Computed values

At the r2SCAN meta-GGA level, hexagonal BiSnRb (P6₃mc) shows an E_form of -0.4 eV atom⁻¹.
At the r2SCAN meta-GGA level, VMo2NbO8 (P2/m) shows an E_form of -2.4 eV atom⁻¹.
At the SevenNet-l3i5 (machine-learned potential) level, trigonal VTiHfSe₆ (P3m1) (remark: doubtful: it includes the strain energy of another functional's geometry) shows an E_form of -1.0 eV atom⁻¹.
According to DFT-LDA, orthorhombic Ti₂WGe₃ (Amm2) (remark: doubtful: it includes the strain energy of another functional's geometry) has an E_form of -0.3 eV atom⁻¹.
At the HSE06 hybrid DFT level, orthorhombic TiCaSrO₄ (Cmcm) (remark: doubtful: it includes the strain energy of another functional's geometry) shows an E_form of -3.2 eV atom⁻¹.
According to PET-MAD-S 1.6 (machine-learned potential), orthorhombic PbMg₂Se₂Te (Cmc2₁) (remark: doubtful: it relaxed to a cell whose proportions differ from the given one's by over 8%) has an E_form of -1.1 eV atom⁻¹.
At the vdW-DF-C09 level, cubic PdCu₂Cr (Fm-3m) (remark: not the ground state; doubtful: it includes the strain energy of another functional's geometry) shows an E_form of 0.2 eV atom⁻¹.
At the PET-OMat-S+D3(BJ) (machine-learned potential) level, monoclinic PtSn₂S₆ (C2/m) shows an E_form of -0.5 eV atom⁻¹.
According to HSE06 hybrid DFT, rhombohedral Cd₃Be₂S₄Te (R3m) (remark: doubtful: it includes the strain energy of another functional's geometry) has an E_form of -0.7 eV atom⁻¹.
According to MACE-MPA-0 (machine-learned potential), monoclinic Lu₂Si₂Se₇ (C2/m) has an E_form of -0.9 eV atom⁻¹.
According to OFR2, trigonal Mo₃TaSe₇Te (P3m1) (remark: doubtful: it includes the strain energy of another functional's geometry) has an E_form of -0.7 eV atom⁻¹.
According to GAM, WO3 (P4/nmm) has an E_form of -1.7 eV atom⁻¹. In experiments on WO3 (yellow, P21/c), the formation enthalpy is -840 kJ/mol (298 K).
According to DFT (PBEsol), Ca4Cu2S5O (C2/m) has an E_form of -1.5 eV atom⁻¹.
According to PET-OMat-S (machine-learned potential), Ru6In5P (Immm) has an E_form of 0.0 eV atom⁻¹.
According to vdW-DF-cx, Mg4Pt3Al (P4/mmm) (remark: doubtful: it includes the strain energy of another functional's geometry) has an E_form of -0.6 eV atom⁻¹.
At the HSE06 hybrid DFT level, Ni6Cu2Sn4BiSb (P1) (remark: doubtful: it includes the strain energy of another functional's geometry) shows an E_form of -0.1 eV atom⁻¹.